{"compound": "C4V3Zr", "space_group": "R-3m", "method": "vdW-DF3-opt1", "electronic density of states near the Fermi level (within about 0.2 eV) [states/eV per atom]": 0.499}
{"compound": "TiMnIrZn", "space_group": "F-43m", "method": "r2SCAN+rVV10", "electronic density of states near the Fermi level (within about 0.2 eV) [states/eV per atom]": 0.640, "mean carrier speed at the Fermi energy [10⁵ m/s]": 3.152, "degree of spin polarisation around E_F [%]": -21.16, "largest local magnetic moment (spin contribution) [μ_B]": 3.874}
{"compound": "Bi2NiO6 (001) surface", "space_group": "P42/mnm", "system": "19.5 Å thick", "method": "DFT-LDA", "electronic density of states near the Fermi level (within about 0.2 eV) [states/eV per atom]": 0.480, "degree of spin polarisation around E_F [%]": -5.33}
{"compound": "Hf2IrSi2 (100) surface", "space_group": "Immm", "system": "3.8 Å thick", "method": "r2SCAN meta-GGA", "electronic density of states near the Fermi level (within about 0.2 eV) [states/eV per atom]": 0.863}